At the DFT-r2SCAN level, Sr2BiScO6 (P2_1/c) shows a highest lattice vibrational frequency of 697 cm-1, a ⟨ω_ph⟩ of 296 cm-1, a Debye temperature from the first moment of the phonon density of states of 567 K, a largest phonon DOS gap of 96 cm-1, a ZPVE of 55.0 meV per atom and an isochoric specific heat capacity (298 K) of 0.391 kJ/(kg K).
At the DFT-r2SCAN level, fluorite thoria shows a highest lattice vibrational frequency of 593 cm-1, a frequency of the uppermost LO branch as q → 0 of 576 cm-1, a ⟨ω_ph⟩ of 301 cm-1, a Debye temperature from the first moment of the phonon density of states of 578 K, a largest phonon DOS gap of 73 cm-1 and a ZPVE of 56.0 meV per atom. As measured, it has a zone-centre LO phonon of 568 cm⁻¹ (fluorite) and a Debye temperature of 560 K.
At the r²SCAN+U level, La3FeO7 (Cmcm) (remark: may be too low, without LO-TO splitting) shows a highest lattice vibrational frequency of 569 cm-1.
According to DFT-r2SCAN, TaRu3 (Pm-3m) has a highest lattice vibrational frequency of 227 cm-1, a ⟨ω_ph⟩ of 149 cm-1, a Debye temperature from the first moment of the phonon density of states of 286 K, a largest phonon DOS gap of 0 cm-1, a ZPVE of 27.7 meV per atom and an isochoric specific heat capacity (298 K) of 0.197 kJ/(kg K).
According to DFT-r2SCAN, lutetium aluminum garnet (Lu3Al5O12) has a highest lattice vibrational frequency of 886 cm-1, a ⟨ω_ph⟩ of 431 cm-1, a Debye temperature from the first moment of the phonon density of states of 827 K, a largest phonon DOS gap of 41 cm-1, a ZPVE of 80.2 meV per atom and an isochoric specific heat capacity (298 K) of 0.407 kJ/(kg K).
At the r²SCAN+rVV10 level, Ba2HfS4 (I4/mmm) shows a highest lattice vibrational frequency of 474 cm-1, a frequency of the uppermost LO branch as q → 0 of 427 cm-1, a ⟨ω_ph⟩ of 157 cm-1, a Debye temperature from the first moment of the phonon density of states of 302 K, a largest phonon DOS gap of 38 cm-1 and a ZPVE of 29.2 meV per atom.
At the DFT-r2SCAN level, Fe15Ir (Pm-3m) shows a highest lattice vibrational frequency of 306 cm-1, a ⟨ω_ph⟩ of 214 cm-1, a Debye temperature from the first moment of the phonon density of states of 410 K, a largest phonon DOS gap of 0 cm-1, a ZPVE of 39.7 meV per atom and an isochoric specific heat capacity (298 K) of 0.353 kJ/(kg K).
At the DFT-r2SCAN level, Na3WO4F (Pnma) shows a highest lattice vibrational frequency of 956 cm-1, a ⟨ω_ph⟩ of 309 cm-1, a Debye temperature from the first moment of the phonon density of states of 593 K, a largest phonon DOS gap of 437 cm-1, a ZPVE of 57.5 meV per atom and an isochoric specific heat capacity (298 K) of 0.542 kJ/(kg K).
At the DFT-r2SCAN level, ZnGeAsP (Cc) shows a highest lattice vibrational frequency of 385 cm-1, a frequency of the uppermost LO branch as q → 0 of 385 cm-1, a ⟨ω_ph⟩ of 210 cm-1, a Debye temperature from the first moment of the phonon density of states of 404 K, a largest phonon DOS gap of 46 cm-1 and a ZPVE of 39.1 meV per atom.
According to DFT-r2SCAN, SrN (strontium mononitride) (C2/m) (remark: may be too low, without LO-TO splitting) has a highest lattice vibrational frequency of 1486 cm-1.
At the DFT-r2SCAN level, Sr4PbO5 (I4) shows a highest lattice vibrational frequency of 488 cm-1, a frequency of the uppermost LO branch as q → 0 of 485 cm-1, a ⟨ω_ph⟩ of 209 cm-1, a Debye temperature from the first moment of the phonon density of states of 401 K, a largest phonon DOS gap of 0 cm-1 and a ZPVE of 38.9 meV per atom.
According to DFT-r2SCAN, PdRuF6 (R-3) has a highest lattice vibrational frequency of 647 cm-1, a frequency of the uppermost LO branch as q → 0 of 647 cm-1, a ⟨ω_ph⟩ of 288 cm-1, a Debye temperature from the first moment of the phonon density of states of 552 K, a largest phonon DOS gap of 44 cm-1 and a ZPVE of 53.5 meV per atom.